Calculated properties

Compound	Space group	Functional	Modulus of rigidity (G) [GPa]	Modulus of elasticity in tension [GPa]	Poisson ratio	Crystal density [g cm⁻³]	Inverse volume compressibility [GPa]	Universal anisotropy index A^U
BaVP₂O₈	P1̄	r²SCAN+U	37.0	85.8	0.16	3.96	36.5	1.7
CaRh4Sn6	I-42m	r²SCAN	59.2	152	0.28	8.28	114	0.30
Zr2TiZn6	P6/mmm	r²SCAN	70.0	174	0.24	7.02	110	0.34
Y₂Ba₃O₅F₂	I4/mmm	r²SCAN	37.8	99.6	0.32	5.40	92.0	0.38
Ru₆HfSc₅	Immm	r²SCAN	65.7	173	0.32	8.54	161	0.54
ZnIrY₂	P2₁/m	r²SCAN	24.1	66.1	0.37	8.12	83.9	0.46
TiNiRh2	P4/mmm	r²SCAN	119	305	0.28	9.87	230	0.55
GdSeO₃Cl	Pnma	r²SCAN	19.4	50.2	0.29	4.61	31.0	6.5